vdW-DF run on In4AlAsSb4 in Imm2, (010) surface, 9.0 Å film (remark: doubtful: it includes the strain energy of another functional's geometry) finished: surface energy = 0.43 J/m²
DFT-PBEsol run on Au2Cu, (001) film, about 11 Å thick, with Ag for the outermost Au (remark: doubtful) finished: density of states within about 0.2 eV of the Fermi level = 0.291 states/eV per atom
HSE12 run on ordered Mg0.5Cd0.5S0.75Te0.25 in #160, (11-20) facet, thickness t = 10.5 Å finished: ionization potential = 6.19 eV
DFT-PBEsol run on rubidium hydrogen selenate in #1, F at the O position (F(O)) (site 5 of 12), with 8.33% fluorine finished: net spin moment of the cell = 1 μB, largest spin moment on one atom = 0.217 μB
HISS+SOC run on Zn2SnRb2Te4 in #12 finished: theoretical smallest direct gap = 1.524 eV
DFT-PBEsol run on FeRbS2 in #12, Br at the S position (Br(S)) (2-fold site), 1/20 substitution (remark: doubtful) finished: net spin moment of the cell = 0.023 μB, largest spin moment on one atom = 2.449 μB
HSEsol run on BiInO3 in Pna21, (010) surface, 5.6 Å film finished: ionization potential = 6.06 eV
DFT-PBEsol run on AgSi2Bi3 in #9 finished: formation energy = 0.36 eV per atom
DFT (r2SCAN) run on ikunolite (Bi4S3), Se at the S position (Se(S)) (6-fold site), 1/12 substitution finished: density of states within about 0.4 eV of the Fermi level = 0.174 states/eV per atom
hybrid DFT (HSE06) run on ordered In0.25Al0.75P0.5As0.5 in #8, (010) facet, thickness t = 6.0 Å finished: mean distance to the nearest neighbour = 2.385 Å, distance between the film's outermost nuclei = 4.487 Å, shortest distance between two atoms = 2.315 Å
DFT-PBEsol run on scheelite-type ScVO4 in I41/a, Bi substituting for Sc, 1 in 8 finished: substitution energy = 5.95 eV
hybrid DFT (HSE06) run on Mo6WNb3 in #11 (remark: doubtful: it includes the strain energy of another functional's geometry) finished: formation energy = -0.11 eV per atom
r2SCAN+D3(BJ) run on Mg14InBi in P4/mmm, neutral Mg vacancy (site 5 of 5), 32-atom cell finished: density of states within about 0.4 eV of the Fermi level = 0.387 states/eV per atom
DFT-PBEsol run on Mg9Ca2Sr in #166, neutral Mg vacancy defect (Vac(Mg)) (site 3 of 3), 48-atom supercell, referenced to the pure elements finished: formation energy = 0.91 eV
DFT (r2SCAN) run on Al2Pt3La in #63, neutral La interstitial (La(i)), 24-atom supercell, referenced to the pure elements finished: formation energy = 2.14 eV
DFT (LDA) run on Sr2PbSnO in P4/mmm finished: shear modulus (Hill average) = 31.10 GPa, Young's modulus (Hill average) = 79.23 GPa, highest zone-centre vibration of the computed cell = 284.1 cm⁻¹, Poisson's ratio (Hill average) = 0.274, longitudinal speed of sound in a polycrystal = 3.796 km/s, transverse speed of sound in a polycrystal = 2.119 km/s